{"formula": "Zr-substituted wurtzite AlN (cation-site fraction 6.25%) with compensating cation vacancies (cation-site fraction 2.08%)", "case": "(0001) thin film under -1% biaxial strain, one quasirandom Al44Zr3N48 supercell, monodomain state", "xc": "r²SCAN+rVV10", "remark": "this method missed its lab check", "d33,f along the film normal [pm/V]": 5.88}
{"formula": "germanium-doped Hf0.5Zr0.5O2 in the polar Pca2_1 phase, Ge on 6.25% of cation sites", "case": "(001)-oriented film, ε = -3% (biaxial), one Hf15Zr15Ge2O64 special quasirandom structure, monodomain, x1 along the long cell axis, x3 along P referenced to fluorite", "xc": "DFT-PBEsol", "remark": "not checked against measurements; functionals disagree widely", "d33,f along the film normal [pm/V]": -1.27}
{"formula": "polar o-Hf0.5Zr0.5O2 with 6.25% of the cations replaced by Sc and 1.56% of the O sites left vacant as compensation", "case": "(001)-oriented film, ε = -3% (biaxial), one Hf15Zr15Sc2O63 special quasirandom structure, monodomain, x1 along the long cell axis, x3 along P referenced to fluorite", "xc": "r²SCAN+rVV10", "remark": "not checked against measurements; functionals disagree widely", "d33,f along the film normal [pm/V]": -0.79}
{"formula": "polar o-phase of HfO2 (space group Pca2_1) doped with Mo at 12.5% of cation sites and charge-balanced by vacancies on 6.25% of cation sites", "case": "σ = 0, Hf26Mo4O64 SQS (one configuration), monodomain, direction 1 = longest axis, direction 3 = +P defined from the fluorite structure", "xc": "DFT (LDA)", "remark": "not checked against measurements; functionals disagree widely", "d33,f (clamped film, along c) [pm/V]": -5.26}